Q: What does r²SCAN+rVV10 give for a single Hf adatom on Ir(100) (remark: this method missed its lab check on barriers)?
A: The hopping diffusion barrier in the easiest direction is 1.302 eV and the barrier for exchange with a surface atom is 1.679 eV.

Q: What does r²SCAN-D4//ωB97X-D3(BJ) give for the product complex (PC) for the ligand exchange BCl2CH3(g) + Al(CH3)3(g) → BCl(CH3)2(g) + Al(CH3)2Cl(g) (S = 0) (remark: not checked against measurements)?
A: The enthalpy at 298 K relative to the separated reactants is -154.1 kJ/mol.

Task: estimate the LAK ΔSCF on r²SCAN geometries result for an O atom (of a hydroxyl; neighbours Zn at 2.07 Å (which has 5 O), Zn at 2.17 Å (4 O), In at 2.21 Å (5 O); H at 0.982 Å; 0.98 Å from the defect) at interstitial H (charge -1; as a hydroxyl; nearest metals In at 2.4 Å, In at 2.5 Å, Zn at 2.6 Å, Zn at 2.8 Å and In at 3.0 Å) in amorphous indium-zinc oxide (1:3 In:Zn) (remark: a learned potential made the glass; it may ionize in a larger cell; metals trap two of the electrons, and in HSE06 such forms are almost never as stable as charge +1; without the cell's charged background, about 0.2 eV higher per unit of positive charge).
Answer: core-level O 1s binding-energy shift (relative to its element's mean in the defect-free film) 1.17 eV

Q: What does PBEsol give for an ordered alloy with Te substituting for 1 of 16 Cu atoms in Cu [Fm-3m, #225] (Cu15Te cell with Im-3m symmetry, no net charge)?
A: The mean lattice constant a (of the host's cell) is 3.643 Å.

Task: estimate the HSE06 on r²SCAN geometries result for a Zn atom (bonded to 4 O; 2.68 Å from the defect) at interstitial H (charge +1; as a hydroxyl; nearest metals Ga at 2.4 Å, Zn at 2.4 Å, Zn at 2.7 Å, In at 3.0 Å and In at 3.2 Å) in amorphous indium gallium zinc oxide with an atomic ratio of In:Ga:Zn = 3:1:1 (remark: such values missed their lab check; a learned potential made the glass; the sign means little, as η is near 1).
Answer: quadrupole coupling C_Q of ⁶⁷Zn -28.7 MHz

Task: estimate the LAK on r²SCAN geometries result for ZnTe (F-43m) with In replacing 1.56% of the Zn atoms (2.8×10²⁰ cm⁻³) (regular array of uncharged dopant atoms, r2SCAN+rVV10-optimized cell of the undoped host, spin-orbit effects omitted) (remark: not checked against measurements).
Answer: band velocity relative to the undoped band's (corrected for the array's band folding, conduction band, at the level that one electron per dopant would reach) 0.97, spectral weight kept by the unfolded band (conduction band, at the level that one electron per dopant would reach) 92 %, share of the band on In (conduction band, at the level that one electron per dopant would reach) 2.2 % and share of the band on the replaced atom before doping (conduction band, at the level that one electron per dopant would reach) 0.8 %

Task: estimate the RPBE//r²SCAN+rVV10 result for the etch step *SH + *SH → *S + H2S(g) (H2S forming from SH and a neighbouring SH; once the site has reacted with 2 HCl) on bare zinc-blende ZnS(110) (1.22 nm² cell) (remark: not checked against measurements; a higher saddle may lie on the way; a spin crossing wasn't calculated; other bonds change too; the initial surface may have a lower form; the path doesn't form the gaseous product; the saddle covers only a later part of the step; the saddle covers only part of the step).
Answer: reverse barrier (from the adsorbed products) 0.77 eV

Task: estimate the r2SCAN result for an O atom (bonded to 2 In and 1 Zn; 3.33 Å from the defect) at an O vacancy (charge +2; the missing O was bonded to 4 Zn; nearest metals Zn at 2.5 Å, Zn at 2.6 Å, Zn at 2.6 Å, Zn at 2.9 Å and Zn at 3.0 Å) in amorphous indium gallium zinc oxide with an atomic ratio of In:Ga:Zn = 5:1:6 (remark: such values missed their lab check; a learned potential made the glass).
Answer: quadrupole coupling C_Q of ¹⁷O 4.85 MHz and field-gradient asymmetry η 0.87

Task: estimate the ωB97M-V//ωB97X-D3(BJ) result for the gas-phase ligand exchange NbCp(CO)4 + AlCl3 → NbCl(CO)4 + AlCpCl2 (remark: not checked against measurements; one step's saddle wasn't found in DFT).
Answer: transition-state enthalpy at 298 K (relative to the separated reactants, singlet path, step 1 of 2) 50.8 kJ/mol

Task: estimate the RPBE//rev-vdW-DF2 result for the reaction Rh(acac)(cod)* → Rh(CH3C(O)CHC(CH2)O)(cod)* + H* on Rh(111) precovered with 11.4 Al per nm² (1.57 nm² cell, acac: acetylacetonate, cod: 1,5-cyclooctadiene) (remark: a bond is so stretched that an adsorbate may be little more than its pieces; the layer has a lower arrangement that the search missed; the surface itself rearranges; the search may have missed a lower arrangement of the layer).
Answer: activation barrier from the adsorbed reactant 1.47 eV

Task: estimate the r2SCAN result for an O atom (neighbours Ga at 1.84 Å (which has 4 O), Zn at 2.00 Å (4 O), In at 2.14 Å (6 O), In at 2.36 Å (6 O)) in amorphous indium gallium zinc oxide with an atomic ratio of In:Ga:Zn = 2:1:3 (melt-quench model no. 5, without defects) (remark: not checked against measurements; a learned potential made the glass).
Answer: initial-state O 1s binding-energy shift (relative to its element's mean in the defect-free film) 0.33 eV

Task: estimate the harmonic transition-state theory on RPBE//rev-vdW-DF2 result for the reaction Ni(Me-amd)2* → Ni(Me-amd)* + Me-amd* on Ni/Si-terminated NiSi(111) precovered with 2.6 H per nm² (1.54 nm² cell, Me-amd: N,N'-dimethylacetamidinate) (remark: the saddle has no imaginary mode on a rigid slab; may be too fast, as any rise to the separated fragments isn't counted).
Answer: log10 of the forward rate constant in s⁻¹ (200 °C) 9.5, log10 of the forward rate constant in s⁻¹ (300 °C) 10.1, log10 of the forward rate constant in s⁻¹ (400 °C) 10.5 and log10 of the reaction probability per collision from the gas (300 °C, if the layer doesn't block it) 0.0

Q: What does r2SCAN give for HfO2 (polar orthorhombic Pca2₁) doped with Eu on 6.25% of the cation sublattice and charge-balanced by vacancies on 1.56% of O sites (unstressed, a single quasi-random Hf30Eu2O63 supercell, uniform P reversal in which polar and spacer layers trade places) (remark: not checked against measurements; another path to the same state is lower)?
A: The switching barrier is 65.7 meV per formula unit.

Q: What does r²SCAN ΔSCF on r²SCAN+rVV10 geometries give for a Ru atom (bonded to 4 O) of intact adsorbed RuO4 on (100) surface of Si0.5Ge0.5 with each dimer capped by OH at silicon and H at germanium, the groups alternating sides along the row (0.82 nm⁻² coverage) (remark: its lab check passed, but had no case like this; one random arrangement of the alloy; its calibration, in a metal, may not carry over; at best metastable, as a reacted form is lower; a bond of the surface opens; less sure, as electrons probably drifted into a level that the hole pulls down; functionals disagree widely; less sure for a transition metal in a compound)?
A: The core-level Ru 3d5/2 binding energy (from the vacuum level of the adsorbate-free surface, calibrated to one measured line) is 288.69 eV.

Q: What does r2SCAN give for Cu substituting for Ni at the coincidence interface of Si-terminated NiSi2(111) with Ti-terminated TiN(111) (energetically preferred site, 0.88 nm² of interface per solute atom, 7:12 surface cells matched at 10.9°, mismatch strain of -2.8% and -2.8% taken up by TiN) (remark: an idealized interface, with no sites tried inside the TiN)?
A: The shortest Cu-Si distance from the solute is 2.34 Å, the shortest Cu-Ti distance from the solute is 2.92 Å, the Bader charge of the Cu solute is -0.42 e, the Hirshfeld magnetic moment of the Cu solute is 0.00 μB and the Voronoi volume of the Cu solute is 13.9 Å³.

Task: estimate the LC-ωPBE-D3(BJ)/SMD//B3LYP-D4 result for the aq. reaction producing SiH(GeH3)2(ONH2) + GeH4 from NH2OH + SiH(GeH3)3 (undissociated solutes at 1 mol L⁻¹ in pure water, no explicit solvent molecules) (remark: checked against only a few measurements).
Answer: Gibbs energy of reaction at 25 °C -31.5 kJ/mol